DFT results

Within rev-vdW-DF2//r2SCAN+rVV10, a neutral S atom on Si's site in adsorbate-free Ge-terminated Si(001) surface with 2×1 periodicity (surface supercell of 2.36 nm²) (remark: r2SCAN+rVV10 missed its lab check; includes a rearrangement of the surface; may include the trapping of the dopant's carrier) is found to have a segregation energy to the 4th atomic layer from the 9th, under a dimer row (negative = energetically favored) of -1.19 eV.